PET-MAD-S 1.6 (machine-learned potential) run on ZrWSn2Se3S5 [P1] finished: E_form = -0.78 eV atom⁻¹
r2SCAN meta-GGA run on TiAlNb2O8 [C222] finished: atomic volume = 11.8 Å3/atom
r2SCAN+D3(BJ) run on SnZnSe2 [R3m] finished: minimum optical phonon frequency ω_min at the Γ point (imaginary modes negative) = 36.81 cm⁻¹
HSE06 hybrid DFT run on δ-AuSn [P6_3/mmc], [1-100] axis strained uniaxially by +1% finished: minimum optical phonon frequency ω_min at the Γ point (imaginary modes negative) = 51.68 cm⁻¹